Calculated properties

At the PBE0-D3(BJ)//ωB97X-D3(BJ) level, the gas-phase dissociative electron attachment e⁻ + GaCl3(NCMe) → GaCl2(NCMe) + Cl⁻ (NCMe: acetonitrile) (remark: not checked against measurements) shows a thermochemical threshold energy at 0 K of 0.85 eV.
At the transition-state theory on r2SCAN-D4//PBE0-D3(BJ) level, the gas-phase reaction GaI3 + HF → GaFI2 + HI (remark: not checked against measurements; the saddle lies below the separated products; the barrier from the reactants' complex may be much higher) shows a log10 of the rate per molecule in s⁻¹ under 100 Pa of the co-reactant (200 °C) of 1.0, a log10 of the rate per molecule in s⁻¹ under 100 Pa of the co-reactant (300 °C) of 1.4 and a log10 of the rate per molecule in s⁻¹ under 100 Pa of the co-reactant (400 °C) of 1.7.
According to r2SCAN+rVV10 on r2SCAN geometries, cleavage along a (0001) plane doped with Li at Ru sites in hexagonal Ru (P63/mmc, #194) (1 Li per 4 primitive in-plane unit cells (planar density 3.95 × 10¹⁴ cm⁻²), electrically neutral cell, fracture plane between layers initially 2.13 Å apart) (remark: the same calculation in r2SCAN missed its lab check) has a change in the relaxed work of separation per Li atom (its segregation energy from the crystal to the new surface, negative if it embrittles) of -1.42 eV and a relative change in the relaxed work of separation (from the pure crystal's) of -13.8 %.
At the r2SCAN on r2SCAN+rVV10 geometries level, one Ne atom in low-density amorphous form of SiO2 (remark: not checked against measurements; the glass is a bond-switching model) shows a solution energy at the lowest site (from the free gas, negative if bound, median over 5 cells) of -0.05 eV.
At the LAK level, AgMo6S8 Chevrel phase (r2SCAN-relaxed structure) shows a mean Fermi velocity of 2.13 ×10⁵ m/s.
At the LDA + Kubo-Greenwood on PBEsol geometries level, a random distribution of Rh on the Si sublattice of orthorhombic RhSi (Pnma, #62) (6.0 defects per 100 lattice sites, i.e. 12% of the Si sublattice, static lattice, directionally averaged) (remark: not checked against measurements; the host has few or slow carriers, so it may be off severalfold; many defects may have changed form on relaxing; a cell changed shape, which a film might not allow) shows a residual resistivity of 241 μΩ cm and a residual resistivity per defect concentration of 40 μΩ cm per % of sites.
According to PBE0-D3(BJ), gaseous W(CO)5(NCMe) (NCMe: acetonitrile) has a shortest W-C distance (centre to ligand) of 1.986 Å, a longest W-C distance (centre to ligand) of 2.039 Å, a W-N distance (centre to ligand) of 2.155 Å, an intrinsic atomic orbital charge on the central W of 0.25 e and a Bader charge on the central W of 1.59 e.
At the HSEsol level, N substituting for O neighboring F substituting for O (N(O)–F(O)) in monoclinic ZrO2 (lowest-energy structure taken separately for each charge) (remark: the supercell may bias an open shell's anisotropy; unreliable, as a carrier is only weakly bound; not checked against measurements) shows a slope of the formation energy with tensile biaxial strain in the (001) plane (charge -1, Fermi level at the valence band top) of -76 meV/% and a slope of the formation energy with tensile strain under uniaxial stress along [100] (charge -1, Fermi level at the valence band top) of -89 meV/%.
At the rev-vdW-DF2 level, C6H6* on Ni(111) shows a shortest bond from adsorbate C to surface Ni of 2.04 Å and a longest C-C bond length within the adsorbate of 1.45 Å.
According to r2SCAN ΔSCF, a Ga atom (neighbours O at 1.80, 1.88 and 1.90 Å; H at 1.58 Å; nearest metal Zn at 3.23 Å; 1.58 Å from the defect) at an O vacancy holding one H (charge -1; as H on metal; the missing O was bonded to 2 Ga and 1 Zn; nearest metals Zn at 1.6 Å, Ga at 1.8 Å, Ga at 1.9 Å, Zn at 3.2 Å and In at 3.3 Å) in non-crystalline InGaZnO4 (remark: not checked against measurements; a learned potential made the glass; it may ionize in a larger cell; metals trap two of the electrons, and in HSE06 such forms are almost never as stable as charge +1; without the cell's charged background, about 0.2 eV higher per unit of positive charge) has a core-level Ga 2p binding-energy shift (relative to its element's mean in the defect-free film) of -0.10 eV.
According to r2SCAN+rVV10, the antipolar Pbca phase of Hf0.5Zr0.5O2 with 6.25% of the cations replaced by Al, another 3.12% by Ge and 1.56% of the O atoms removed for charge compensation (σ = 0, single SQS configuration, Zr15Hf14Al2GeO63) (remark: not checked against measurements) has a shortest edge of the pseudocubic cell of 4.996 Å, a middle edge of the pseudocubic cell of 5.030 Å and a longest edge of the pseudocubic cell of 5.202 Å.
At the ωB97M-V//ωB97X-D3(BJ) level, gaseous Mo(cod)(CO)2 (name: dicarbonyl(1,5-cyclooctadiene)molybdenum) shows a change in the cation's energy on relaxing from the neutral's geometry of -0.29 eV and a change in the anion's energy on relaxing from the neutral's geometry of -0.17 eV.